Simulation summary

| Crystal | Space group | Theory | Remark | Volume [Å³ per atom] |
|---|---|---|---|---|
| MnFe3Co2Ni4 | Pmm2 | PBEsol | doubtful | 11 |